Calculated properties

TMS-silylated amorphous SiO2 with 2.1 O-SiMe3 and 2.1 OH per nm², surface Si atom (bonded to O and 2 C, and to O of the adsorbate; 1.7 Å below the adsorbate-free surface's top heavy atom) beside reacted butanal (turned into C5H11O (with CH3 from the slab, on Si)), surface coverage 0.69 nm⁻² / r²SCAN+rVV10 (remark: one small patch, and a learned potential made the glass; the surface is metastable, as it has a lower form; other products may be lower) / interatomic distance between bonded Si and O atoms: 1.65 Å / d_min(Si–C): 1.85 Å / length of the longest silicon–carbon bond: 1.86 Å / distance from surface Si to the bonded O atom of the adsorbate: 1.64 Å